Computed values

Task: estimate the derived from AMSET without the carriers' screening of phonons (r²SCAN's bands fitted to HSE06's, with spin-orbit coupling), and from the phonons' Boltzmann equation (r²SCAN) result for Ag2PdO3 in P63cm.
Answer: peak figure of merit with electrons at 900 K for the lattice scaled from 300 K 1.48

Task: estimate the rev-vdW-DF2 result for In2Sn2Sb3 in R-3m.
Answer: energy of formation -0.03 eV per atom

Task: estimate the DFT (r2SCAN) result for monoclinic LaAcBe2O5 in Cc (remark: without LO-TO splitting).
Answer: top optical phonon 857 cm⁻¹

Task: estimate the DFT (r2SCAN) result for a (0001)-oriented surface of rhombohedral VB3 in R-3m.
Answer: surface energy 3.15 J/m²